Formula & System & Functional & Remark & Result \\
\hline
hexagonal GaN & Zn-for-Ga substitution paired with a missing N atom, charge 0, atom: Zn with 3 N at 1.97 Å, part of the defect & PBEsol ΔSCF on r2SCAN geometries & such values missed their lab check, which had only other elements & Zn 2p core-level binding energy shift relative to substitutional Zn on the Ga site in charge state -1 1.04 eV \\
reaction Ni(PF3)* → Ni* + PF3* on Ni-terminated δ-Ni2Si(100) (axes b < a < c) precovered with 15.3 Si per nm² & surface cell area 1.05 nm² & rev-vdW-DF2 & this method puts whole depositions too far uphill & surface reaction energy ΔE, each adsorbate in its own cell 0.79 eV \\
W_2 cluster on the clean RuAl(110) surface & lowest total energy among the structures sampled, no cluster-surface reaction & r2SCAN+rVV10 & this method missed its lab check; the program warned about an electronic state; the slab's magnetism may be an artefact & cluster binding energy per atom vs. separated adatoms on the surface (positive = bound) 0.16 eV; energy cost of splitting off one atom as an isolated adatom 0.32 eV; ΔE per atom relative to bulk metal 1.94 eV; average binding energy per atom of the supported cluster, free-atom reference (positive = bound) 6.41 eV \\
AlN(0001) surface with 3/4 of the topmost Al atoms terminated by NH2 and the remaining 1/4 by NH3 & Al atom (bonded to 3 C, and to N of the surface) of intact adsorbed AlEt3, surface concentration Γ = 1.00 nm⁻² & HSE06 ΔSCF on r2SCAN+rVV10 geometries & not checked against measurements; the slab has an unscreened polarization field & ΔBE(Al 2p3/2) relative to Al bound to 3 C in TEAl vapor -2.81 eV \\
non-crystalline La2O3 & reaction La-O + H2O → La-OH + H-O of one molecule with one La-O bond, local geometry of one site picked for a low-energy final state: 2.39 Å bond from the attacked La (6 O ligands) to the leaving O (bound to 3 La, angles to the bond 105° and 106°) & rev-vdW-DF2 on r2SCAN+rVV10 geometries & the same calculation in r2SCAN+rVV10 missed its lab check on reaction energies; a learned potential made the glass; other bonds change too; the search is unsure in glasses with a metal; the molecule falls apart with no barrier; the attacked bond doesn't fully break & ΔE_rxn (vs. free molecule + empty glass, negative = favourable) -1.89 eV \\
cation-codoped polar orthorhombic Hf0.5Zr0.5O2 containing Ba (6.25% of cation sites) and Nb (12.5% of cation sites) & zero pressure, single Hf13Zr13Nb4Ba2O64 SQS realization, uniform (no nucleation or domain walls) switching via Pbcm with through-plane O displacement past the cations & HSE06 on r2SCAN+rVV10 geometries & - & computed E_gap (at the transition state) 4.36 eV \\
Ir(cod)Cp adsorbed on Ir(111) precovered with 1.2 (Cp) per nm² & 1.61 nm² cell, cod: 1,5-cyclooctadiene & RPBE//rev-vdW-DF2 & the same calculation in rev-vdW-DF2 missed its lab check on clean surfaces & formation energy (against Ir(cod)Cp(g)) 0.59 eV \\
aqueous [Cu(HO2)(H2O)5]²⁺ & octahedral, triplet, ligand bound by 1 OH, protonated at coordinated O; ligand, in any protonation state: peroxide & ωB97M-V/SMD//B3LYP-D4 with no outer waters & a ligand is largely a radical, so the oxidation state is only formal & HOMO energy level (E_HOMO) -10.791 eV; LUMO energy level (E_LUMO, potentially a diffuse state) -1.262 eV; continuum solvation free energy ΔG_solv -959.0 kJ/mol; dipole moment about the center of mass 11.02 D \\